First-principles data

Tl2GeI4 (I4/mmm) was studied in WC, where its computed smallest direct gap equals 0.657 eV.

Sc2VAsO8 (Amm2) was studied in GW (G₀W₀@PBEsol), where its computed smallest direct gap equals 5.710 eV and its median optical excitation energy equals 10.29 eV.

C6H8N10O10 (P-1) (under biaxial strain of +1% in the (001) plane, other dimensions fixed) was studied in MS0, where its computed smallest direct gap equals 2.801 eV.

Within r2SCANh, GeBi4S7 (Cm) is found to have a computed smallest direct gap of 1.415 eV.